Formula, Space group, System, Theory, Ionization potential [eV]
HfSnS4, Imma, "(110)-oriented surface, 7.8-Å-thick slab", PBE, 6.21
GeSi2N4, P21/m, "(010) surface, 4.4 Å film", PBEsol, 5.95
B1 PbSe, -, "(001)-oriented surface, 9.3-Å-thick slab", SCAN, 4.66
SnF2, Fm-3m, "(111)-oriented surface, 13.4-Å-thick slab", LAK, 5.66